Calculated properties

## tetradymite (Bi2Te2S) (space group R-3m), -3% uniaxial strain along [11-20]
rVV10 results
remark: without LO-TO splitting
top zone-centre optical mode: 187 1/cm

## CuAu-ordered GaAlN2 (space group P-4m2), +3.38% shear strain between [100] and [001]
DFT-HSE06 results
theoretical smallest direct gap: 4.144 eV
total energy per atom referenced to zero strain: 6.858 meV per atom
shear stress: 5.987 GPa

## Hg₅S₂SeTe₂ (space group #160)
Stillinger-Weber (force field) results
remark: without LO-TO splitting
top zone-centre optical mode: 331 1/cm

## lithium chromium molybdenum oxide Li₃CrMo₂O₆ (space group #12)
OFR2 results
remark: not the ground state
net spin moment: 0.10 μB per atom

## lead magnesium tin sulfide PbMgSnS₃ (space group #44)
MACE-MPA-0 (machine-learned potential) results
formation energy per atom: -0.73 eV/atom

## Hg₂MgSeTe₃Zn (space group #8)
HISS results
volume: 31.0 Å³ per atom

## BaPdLiGa intermetallic (space group #160)
DFT-HSE06 results
electronic density of states near the Fermi level (within about 0.2 eV): 0.657 states/eV per atom
mean Fermi speed: 3.863 10⁵ m/s
Hill shear modulus: 12.77 GPa
isotropic Young's modulus in the Voigt–Reuss–Hill (VRH) scheme: 34.60 GPa
stiffness matrix element C11: 77.94 GPa
stiffness matrix element C12: 44.35 GPa

## Ti₅Pd intermetallic (space group #65), under uniaxial strain of +2% in the [100] direction
MEAM (force field) results
remark: without LO-TO splitting
top zone-centre optical mode: 381 1/cm

## Sr₆Ag₃Al₂Sn intermetallic (space group #5)
r²SCAN+D3(BJ)-ATM results
formation energy per atom: -0.30 eV/atom

## silver nickel antimonide AgNiSb₂ (space group #164)
vdW-DF-C09 results
electronic density of states near the Fermi level (within about 0.2 eV): 0.364 states/eV per atom
mean Fermi speed: 7.332 10⁵ m/s

## LaPt4Ag (space group F-43m)
MS-B86bl results
theoretical energy band gap: 0.00 eV

## BiOPSr₄ (space group #107)
DFT (LDA) results
remark: doubtful: it includes the strain energy of another functional's geometry
formation energy per atom: -1.65 eV/atom

## AlBP₂ (space group #156), under uniaxial strain of -2% in the [112̄0] direction
SCAN0 results
theoretical smallest direct gap: 2.950 eV

## Ge₃Si₅V₂W₂ (space group #99)
SevenNet-l3i5 (machine-learned potential) results
formation energy per atom: -0.22 eV/atom

## hafnium vanadium nitride Hf₂V₂N₃ (space group #44)
MACE-MPA-0 (machine-learned potential) results
lowest ω_opt(Γ) (< 0 if imaginary): 111.5 1/cm

## PtPd3 (space group R-3m)
DFT-HSE06 results
theoretical energy band gap: 0.00 eV

## HfNi₆Al intermetallic (space group #187)
MACE-MPA-0 (machine-learned potential) results
lowest ω_opt(Γ) (< 0 if imaginary): 94.42 1/cm

## sodium cadmium phosphide NaCdP (space group #216)
MACE-MPA-0 (machine-learned potential) results
B_0: 51 GPa

## barium gold germanide BaAuGe (space group #187)
DFT-PBEsol results
electronic density of states near the Fermi level (within about 0.2 eV): 0.843 states/eV per atom
mean Fermi speed: 3.535 10⁵ m/s

## CoSi (space group Immm), +2.25% shear strain between [010] and [001]
DFT-r2SCAN results
electronic density of states near the Fermi level (within about 0.2 eV): 0.513 states/eV per atom
mean Fermi speed: 3.117 10⁵ m/s
total energy per atom referenced to zero strain: 2.596 meV per atom
shear stress: 3.216 GPa

## AsC₂Hf₄Se (space group #187)
r²SCAN+SOC results
theoretical energy band gap: 0.00 eV

## Al₅As₂P₃ (space group #160), ε_biax = +0.75% in the (0001) plane
DFT-PBEsol results
lowest ω_opt(Γ) (< 0 if imaginary): 58.70 1/cm
relative permittivity ε_r (electronic contribution, averaged over directions): 8.792
direction-averaged n(0): 2.965
n_e − n_o: -0.015

## Ca₂H₂Se (space group #139)
SCAN0 results
theoretical smallest direct gap: 4.272 eV

## V3N (space group P6322)
OFR2 results
electronic density of states near the Fermi level (within about 0.2 eV): 1.125 states/eV per atom